DFT results

Compound, System, Method, Remark, Result
pristine (0001) facet of β-phase Si3N4, "Cl atom (bonded to Zr) of intact adsorbed ZrCl4, areal coverage of 0.67 per square nanometer", r2SCAN ΔSCF on r2SCAN+rVV10 geometries, "not checked against measurements; the surface is metastable, as it has a lower form", "E_B(Cl 2p3/2) − E_B(Cl 2p3/2, Cl bonded to Zr in ZrCl4 gas) -2.25 eV; Cl 2p3/2 BE shift, initial-state part (reference: Cl bonded to Zr in gas-phase ZrCl4) -0.97 eV; screening term in ΔE_B(Cl 2p3/2) relative to Zr-bound Cl in ZrCl4(g) -1.28 eV"
Mo(110) with half a monolayer of O adsorbed at three-fold hollows in a (2×1) pattern, "Cl atom (bonded to 3 Mo of the surface) of reacted SiHCl3 (split into Cl2HSi (on O) and Cl (on Mo)), areal coverage of 0.89 per square nanometer", r2SCAN ΔSCF on r2SCAN+rVV10 geometries, not checked against measurements; other products may be lower, "Cl 2p3/2 binding energy shift relative to Cl bonded to Si in gas-phase SiHCl3 (work function of the adsorbate-free surface added) -2.42 eV; initial-state contribution to the Cl 2p3/2 core-level shift relative to Cl bonded to Si in gas-phase SiHCl3, with the work function of the adsorbate-free surface added 0.82 eV; final-state component ΔE_final of the Cl 2p3/2 shift from Cl bonded to Si in SiHCl3 gas, after addition of the work function of the surface without adsorbate -3.24 eV"
"dehydrated amorphous SiO2 with strained, exposed Si sites and 1.4 free OH/nm²", "Cl atom (bonded to Si of the surface) of reacted Si(nPr)Cl3 (split into C3H7Cl2Si (on O) and Cl (on Si)), areal coverage of 0.69 per square nanometer", HSE06 ΔSCF on r2SCAN+rVV10 geometries, "not checked against measurements; one small patch, and a learned potential made the glass; the surface is metastable, as it has a lower form; other products may be lower", core-level Cl 2p3/2 binding-energy shift (relative to Cl bonded to Si in gaseous Si(nPr)Cl3) -0.07 eV
Ru(0001) with a quarter monolayer of atomic oxygen adsorbed at hcp hollows in a (2×2) arrangement, "Cl atom (in Cl4Si2; bonded to Si; one of 2 alike) of reacted Si2Cl6 (split into Cl4Si2 (on O and Ru) and 2 × Cl (on Ru)), areal coverage of 0.99 per square nanometer", RPBE ΔSCF on r2SCAN+rVV10 geometries, not checked against measurements; other products may be lower, Cl 2p3/2 binding energy shift relative to Cl bonded to Si in gas-phase Si2Cl6 (work function of the adsorbate-free surface added) -2.56 eV
pristine (-111) facet of m-HfO2, "Cl atom (bonded to Ti) of intact adsorbed TiCl4, areal coverage of 0.76 per square nanometer", HSE06 ΔSCF on r2SCAN+rVV10 geometries, not checked against measurements, "E_B(Cl 2p3/2) − E_B(Cl 2p3/2, Cl bonded to Ti in TiCl4 gas) -1.65 eV"
clean (110)-oriented RuAl surface, "Cl atom (bonded to Si, and to Ru of the surface; one of 2 alike) of intact adsorbed SiCl4, areal coverage of 1.00 per square nanometer", PBEsol ΔSCF on r2SCAN+rVV10 geometries, "not checked against measurements; at best metastable, as a reacted form is lower", Cl 2p3/2 binding energy shift relative to Cl bonded to Si in gas-phase SiCl4 (work function of the adsorbate-free surface added) -1.30 eV
(2×2) phase of fcc-site O on Ir(111) at 1/4 ML coverage, "Cl atom (in Cl2P; bonded to P) of reacted PCl3 (split into Cl2P (on Ir and O) and Cl (on Ir)), areal coverage of 0.98 per square nanometer", PBEsol ΔSCF on r2SCAN+rVV10 geometries, not checked against measurements; other products may be lower, Cl 2p3/2 binding energy shift relative to Cl bonded to P in gas-phase PCl3 (work function of the adsorbate-free surface added) -1.60 eV
non-crystalline InGaZnO4 carrying 6.9 OH per nm² of surface, "Cl atom (in Cl3Si; bonded to Si; one of 3 alike) of reacted SiCl4 (split into Cl3Si (on O) and Cl (on Ga)), areal coverage of 0.86 per square nanometer", PBEsol ΔSCF on r2SCAN+rVV10 geometries, "not checked against measurements; one small patch, and a learned potential made the glass; the surface is metastable, as it has a lower form; other products may be lower", "E_B(Cl 2p3/2) − E_B(Cl 2p3/2, Cl bonded to Si in SiCl4 gas) -1.57 eV"